Calculated properties

According to r2SCAN+rVV10, the etch step (*Si)2(*SiF)SiF → the surface without it + SiF2(g) (SiF2 leaving, with its neighbour's F; doped with As; As in place of a subsurface Si, two bonds from the site) on F-terminated Si(100)-(2×1) (one F per dimer atom) (1.18 nm² slab model) (remark: a state is metallic, and so sensitive to the k-mesh; for the first to leave a perfect terrace; for very heavy doping, and the dopant's effect is uncertain by about 0.1 eV) has a zero-point correction to the reaction energy (to the separated products) of -0.14 eV.
At the r2SCAN+rVV10 level, the etch step F2(g) → F (on a further Si) + F (on its neighbour Si), with the surface's Si-Si and Ge-Si parted (the first reaction of F2 near the Ge-Si back bond of (*Si)2(*SiH)GeH) on Si0.5Ge0.5(100)-(2×1) with one H per dimer atom (near the site: one Si atom starts bonded to Si at 2.36, Si at 2.36, Si at 2.39, Ge at 2.41 Å, 1.22 nm² cell) (remark: one random arrangement of the alloy) shows a zero-point correction to the reaction energy (from the separated reactants to the product) of 0.04 eV.